DFT results

Cu2GeS3 in Imm2, B substituting for Ge, 1 in 5 | DFT (LDA) | density of states within about 0.4 eV of the Fermi level: 0.222 states/eV per atom
Ti2GaN in P63/mmc, In substituting for Ti, 1 in 16 | DFT-r2SCAN | density of states within about 0.4 eV of the Fermi level: 0.431 states/eV per atom